Calculated properties

Task: estimate the GFN1-xTB (tight binding) result for ordered Sn0.25Si0.25Ge0.5 (space group Pmm2).
Answer: mixing energy relative to SnGe and SiGe in the Pmma structure 27.43 meV/atom